DFT results

| formula | case | theory | remark | result |
|---|---|---|---|---|
| a-HfO2/1L-MoS2 heterostructure | O atom (bonded to 4 Hf at 2.02 to 2.70 Å; 2.3 Å from the defect's centre; 4.7 Å into the amorphous HfO2 from the interface) at an O vacancy (charge 0; 5.1 Å into the amorphous HfO2 from the interface) in a stack | HSE06 on HSE06+D3(BJ) geometries | one small model of the interface | intrinsic-atomic-orbital (IAO) charge of O (ground state) -0.76 e |
| H-covered Ge(111) with one adatom bound to each topmost Ge | etch step (*Ge)SiH(OH)2 → *GeH + Si(OH)2(g) (Si(OH)2 leaving), simulation box with 1.25 nm² in-plane area | HSE06-D3(BJ)//r2SCAN+rVV10 | its k-points omit Γ, so the gap may be too wide | calculated gap of the thin slab with its surface states (before the step) 1.82 eV; highest occupied level of the slab (before the step, relative to vacuum) -5.21 eV; lowest unoccupied level of the slab (before the step, relative to vacuum) -3.40 eV; calculated gap of the thin slab with its surface states (after the step, with any gaseous product gone) 1.82 eV; highest occupied level of the slab (after the step, with any gaseous product gone, relative to vacuum) -4.86 eV; lowest unoccupied level of the slab (after the step, with any gaseous product gone, relative to vacuum) -3.04 eV |